| formula | case | functional | remark | energy of mixing from SnGeSe4 and SnGeTe4 as such sheets [meV/atom] |
|---|---|---|---|---|
| SnGeTe3Se | sheet | MACE-MPA-0 (machine-learned potential) | doubtful: the cell and its end members may not have kept one structure | 10.46 |